Simulation summary

Ca2MgSnTe4 in R-3m by r²SCAN+rVV10 → incompressibility 45 GPa
Li7O2Cl3 in I4/mmm by r²SCAN+rVV10 → incompressibility 51 GPa
Mg3WN4 in Pm by r²SCAN+rVV10 → incompressibility 135 GPa
Zn6As3Br2Cl in Pbam by r²SCAN+rVV10 → incompressibility 36 GPa
CuMgTe2Se2O10 in P-1 by r²SCAN+U+rVV10 → incompressibility 46 GPa
Cs2Mg19Te20 in P-4m2 by r²SCAN+rVV10 → incompressibility 35 GPa
RuIrTe4 in P2_1/c by DFT (r2SCAN) → incompressibility 120 GPa
Mg2TaN3 in C2/c by DFT (r2SCAN) → incompressibility 207 GPa
TlGa3(BO3)4 in P2_1/c by r²SCAN+rVV10 → incompressibility 194 GPa
Al4Ge3Sb4SiO24 in Pmm2 by r²SCAN+rVV10 → incompressibility 242 GPa
Sc5Ti4N7 in C2/m by DFT-LDA → incompressibility 203 GPa
La2Ta2O7Br2 in C2/m by DFT (r2SCAN) → incompressibility 78 GPa
Ni3Sn2Ir4Te6 in P-3m1 by r²SCAN+rVV10 → incompressibility 113 GPa
Li11Ti5O16 in P-1 by DFT (r2SCAN) → incompressibility 115 GPa
RaAc11Sb4Te8 in P-3m1 by r²SCAN+rVV10 → incompressibility 53 GPa
YGaF6 in R-3 by r²SCAN+rVV10 → incompressibility 24 GPa
YAl2 in P6/mmm by DFT (r2SCAN) → incompressibility 78 GPa [experimental value: YAl2 (Fd-3m): bulk modulus = 80 GPa]
Li2VS2 in P-3m1 by DFT (r2SCAN) → incompressibility 63 GPa
Mn5AlB6 in P21/m by DFT (r2SCAN) → incompressibility 224 GPa
ScTe in P63/mmc by r²SCAN+rVV10 → incompressibility 71 GPa
Ba2LaSc2O6 in I4/mmm by DFT (r2SCAN) → incompressibility 119 GPa
CaTiGe in P4/nmm by DFT (r2SCAN) → incompressibility 61 GPa
W8TcSi in P4/nmm by DFT (r2SCAN) → incompressibility 308 GPa
Hf2ZrPbB5 in Cmmm by DFT (r2SCAN) → incompressibility 144 GPa
LiMn6Si6 in P6/mmm by DFT (r2SCAN) → incompressibility 142 GPa
WFeGe in F-43m by r²SCAN+rVV10 → incompressibility 240 GPa
LiSiO(OH)3 in Pc by r²SCAN+D4 → incompressibility 53 GPa
MgBe2Te2Se in P3m1 by r²SCAN+rVV10 → incompressibility 56 GPa
VSeS in Imma by DFT (r2SCAN) → incompressibility 55 GPa
Co8ZnAl7 in Pm-3m by DFT (r2SCAN) → incompressibility 167 GPa
Zn19Hf3Zr16NbN40 in Cm by DFT (r2SCAN) → incompressibility 186 GPa
SrZr2N3 in P-3m1 by DFT (PBEsol) → incompressibility 192 GPa